First-principles data

Within HSE06-D3(BJ)//r2SCAN+rVV10, the reaction O-H* + HfCp(OMe)3 → O-Hf(C5H5)(OMe)2* + MeOH (HfCp(OMe)3 = (cyclopentadienyl)trimethoxohafnium) at a full inhibitor layer of bis(dimethylamino)dimethylsilane (bound by SiMe2(NMe2)2 + H* → SiC4H12N* + C2H7N; 2.1 per nm²) on amorphous SiO2 with 4.1 OH per nm² (1.45 nm² cell) (remark: not checked against measurements; one patch of a glass that a learned potential made; the slab has a lower form) is found to have a TS energy relative to separated reactants of -0.01 eV, an activation energy Ea referenced to the adsorbed state of 0.76 eV, a ΔE‡ shift of the TS level by the inhibitor (inhibited − uninhibited, best site on each) of 1.15 eV, an adsorbed-product state energy with respect to the isolated reactants of -0.53 eV and a reaction energy from the separated reactants to the separated products of -0.22 eV. Within rev-vdW-DF2//r2SCAN+rVV10, the reaction Ru(C6H6)(chd) → Ru(C6H6)* + chd (Ru(C6H6)(chd) = (benzene)(1,3-cyclohexadiene)ruthenium) at a full inhibitor layer of acetylacetone (enol) (bound by Hacac + NH2* → C5H7O2* + NH3; 3.4 per nm²), less one molecule per cell, on amorphous Si3N4 with 4.3 NH2 and 4.3 NH per nm² (1.16 nm² cell) (remark: not checked against measurements; from a constrained structure, not a true saddle; its edge-sharing tetrahedra may be unusually reactive; one patch of a glass that a learned potential made; the slab has a lower form; the true top may be higher) is found to have a TS energy relative to separated reactants of 3.03 eV, an activation energy Ea referenced to the adsorbed state of 3.58 eV and a ΔE‡ shift of the TS level by the inhibitor (inhibited − uninhibited, best site on each) of 1.22 eV. The reaction [C5H7O2]* + Ru(chd)(CO)3 → [C5H7O2]Ru(chd)(CO)2* + CO (Ru(chd)(CO)3 = tricarbonyl(1,3-cyclohexadiene)ruthenium) at a full inhibitor layer of acetylacetone (enol) (bound by Hacac → C5H7O2* + ½ H2; 2.5 per nm²) on bare Ru(0001) (1.57 nm² cell) was studied in r2SCAN+rVV10 (remark: not checked against measurements; an unconfirmed saddle), where its TS energy relative to separated reactants equals 1.12 eV and its activation energy Ea referenced to the adsorbed state equals 1.91 eV. The reaction [C2H3O2]* + AlMe3 → Me* + [C2H3O2]AlMe2* (AlMe3 = trimethylaluminium) at a full inhibitor layer of acetic acid (bound by AcOH + OH* → C2H3O2* + H2O; 5.4 per nm²), less one molecule per cell, on amorphous Al2O3 with 7.2×10¹⁴ OH/cm² (1.11 nm² supercell) was studied in ωB97M-V//r2SCAN+rVV10 (remark: not checked against measurements; one patch of a glass that a learned potential made; the reference layer relaxed to a lower form; the slab has a lower form), where its TS energy relative to separated reactants equals 0.40 eV and its activation energy Ea referenced to the adsorbed state equals 1.93 eV. Within optB88-vdW//r2SCAN+rVV10, the reaction HfI4 → HfI3* + I* at a full inhibitor layer of butanethiol (bound by BuSH → C4H9* + S* + ½ H2; 2.7 per nm²), less one molecule per cell, on bare (110) face of tungsten (1.48 nm² supercell) (remark: not checked against measurements; from a constrained structure, not a true saddle; the inhibitors move aside, over an unknown barrier) is found to have a TS energy relative to separated reactants of -3.27 eV, an activation energy Ea referenced to the adsorbed state of -0.02 eV and a ΔE‡ shift of the TS level by the inhibitor (inhibited − uninhibited, best site on each) of 1.20 eV. Within rev-vdW-DF2//r2SCAN+rVV10, the reaction [CH3O]* + Hf(NMe2)4 → NMe2* + [CH3O]Hf(NMe2)3 (Hf(NMe2)4 = tetrakis(dimethylamido)hafnium) at a full inhibitor layer of trimethoxy(propyl)silane (bound by Si(nPr)(OMe)3 → SiC5H13O2* + CH3O*; 1.7 per nm²), less one molecule per cell, on pristine (100) surface of TiN (1.78 nm² supercell) (remark: not checked against measurements; from a constrained structure, not a true saddle; its electronic state is in doubt; the constraint may raise the top; the products lie above the transition state) is found to have a TS energy relative to separated reactants of -0.36 eV. The reaction O-H* + HfCp(NMe2)3 → O-Hf(C5H5)(NMe2)2* + HNMe2 (HfCp(NMe2)3 = (cyclopentadienyl)tris(dimethylamido)hafnium) at a full inhibitor layer of butyltrihydroxysilane (bound by Si(nBu)(OH)3 + OH* → SiC4H11O3* + H2O; 4.2 per nm²) on amorphous HfO2 with 6.7×10¹⁴ OH/cm² (1.19 nm² supercell) was studied in ωB97M-V//r2SCAN+rVV10 (remark: not checked against measurements; from a constrained structure, not a true saddle; one patch of a glass that a learned potential made; the reference layer relaxed to a lower form), where its TS energy relative to separated reactants equals 6.44 eV, its activation energy Ea referenced to the adsorbed state equals 7.41 eV and its ΔE‡ shift of the TS level by the inhibitor (inhibited − uninhibited, best site on each) equals 8.25 eV. Within optB88-vdW//r2SCAN+rVV10, the reaction [C5H14NSi]* + HfCl4 → Cl* + [C5H14NSi]HfCl3* at a full inhibitor layer of (dimethylamino)trimethylsilane (bound by SiMe3(NMe2) → SiC5H14N* + ½ H2; 2.0 per nm²) on bare (110) face of molybdenum (1.54 nm² supercell) (remark: not checked against measurements) is found to have a TS energy relative to separated reactants of 0.48 eV, an activation energy Ea referenced to the adsorbed state of 1.04 eV and an adsorbed-product state energy with respect to the isolated reactants of 0.00 eV. Within optB88-vdW//r2SCAN+rVV10, the reaction Hf(NEtMe)4 → Hf(NEtMe)3* + NEtMe* (Hf(NEtMe)4 = tetrakis(ethylmethylamido)hafnium) at a full inhibitor layer of ethanol (bound by EtOH → C2H5O* + ½ H2; 4.7 per nm²) on bare Cu(111) (1.48 nm² cell) (remark: not checked against measurements; from a constrained structure, not a true saddle; the inhibitors move aside, over an unknown barrier) is found to have a TS energy relative to separated reactants of 0.00 eV, an activation energy Ea referenced to the adsorbed state of 0.97 eV and a ΔE‡ shift of the TS level by the inhibitor (inhibited − uninhibited, best site on each) of 1.10 eV.